{"compound": "Ga8Ge", "space_group": "C2/m, No. 12", "method": "BEEF-vdW", "density of states within about 0.4 eV of the Fermi level [states/eV per atom]": 0.402}
{"compound": "YAgPd4Bi2", "space_group": "P4/mmm, No. 123", "method": "DFT-LDA", "remark": "doubtful: it includes the strain energy of another functional's geometry", "energy of mixing from YPd2Bi and AgPd2Bi in the P4/mmm structure [meV/atom]": -17.52}
{"compound": "MoSi", "space_group": "P4/nmm, No. 129", "system": "neutral vacancy on the molybdenum sublattice, 32-atom supercell", "method": "HISS", "density of states within about 0.4 eV of the Fermi level [states/eV per atom]": 0.297}
{"compound": "Ba2CuO3", "space_group": "Immm, No. 71", "system": "rhenium at the copper position, site fraction 1/5", "method": "HSE06 hybrid DFT", "remark": "doubtful: it includes the strain energy of another functional's geometry", "substitution energy [eV]": -2.09}
{"compound": "TiCo2P2", "space_group": "P-3m1", "method": "GGA-PBEsol", "formation energy [eV/atom]": -0.93}
{"compound": "Ca2RhF8", "space_group": "C2/m, No. 12", "system": "(100)-oriented surface, 9.0 Å thick layer", "method": "HSE06 hybrid DFT", "mean distance to the nearest neighbour [Å]": 2.009, "distance between the film's outermost nuclei [Å]": 7.074, "shortest distance between two atoms [Å]": 1.827}
{"compound": "CoAuAgSn2", "space_group": "P3m1, No. 156", "system": "(11-20)-oriented surface, 6.5 Å thick layer", "method": "HSE06 hybrid DFT", "density of states within about 0.2 eV of the Fermi level [states/eV per atom]": 0.350, "spin polarisation near the Fermi level [%]": -7.57, "largest spin moment on one atom [μB]": 1.970}
{"compound": "ZnSiO3 (zinc metasilicate)", "space_group": "R3m, No. 160", "system": "(11-20)-oriented surface, 11.0 Å thick layer", "method": "optPBE-vdW", "remark": "doubtful: it includes the strain energy of another functional's geometry", "surface energy [J/m2]": -0.02}
{"compound": "Ca3SiN3", "space_group": "R-3, No. 148", "method": "DFT-LDA", "hole mass (harmonic mean over directions) [m_e]": 0.981}
{"compound": "Ba6PtSb2", "space_group": "P31m, No. 157", "system": "indium at the antimony position, site fraction 1/6", "method": "HSE06 hybrid DFT", "remark": "doubtful: it includes the strain energy of another functional's geometry", "substitution energy [eV]": 1.74}
{"compound": "CoN2O2I", "space_group": "Pnma, No. 62", "system": "sulfur at the nitrogen position (site 1 of 2), site fraction 1/16", "method": "DFT-LDA", "net spin moment of the cell [μB]": 1, "largest spin moment on one atom [μB]": 0.299}
{"compound": "LuPtP", "space_group": "P-6m2", "system": "(11-20) surface, 10.1 Å film", "method": "HSE12s+SOC", "density of states within about 0.2 eV of the Fermi level [states/eV per atom]": 0.269}
{"compound": "Sn3S4Se2", "space_group": "C2/m", "system": "sheet, 2 layers", "method": "PBEsol+D3(BJ)", "ionization energy [eV]": 6.15}
{"compound": "MgCd3Te4", "space_group": "I-42m, No. 121", "system": "indium at the cadmium position (site 1 of 2), site fraction 1/12", "method": "r2SCAN meta-GGA", "lattice constant a [Å]": 6.584, "lattice constant c [Å]": 13.04, "mean distance from the doped site to its 4 nearest neighbours [Å]": 2.964, "change in volume per atom [%]": 1.168}
{"compound": "Hf3NbN4", "space_group": "R-3m", "system": "(11-20) surface, 6.3 Å film", "method": "HSE06 hybrid DFT", "density of states within about 0.2 eV of the Fermi level [states/eV per atom]": 0.297}
{"compound": "Sc2CdSnO6", "space_group": "R3, No. 146", "system": "zirconium at the scandium position (site 2 of 2), site fraction 1/8", "method": "GGA-PBEsol", "substitution energy [eV]": 1.08}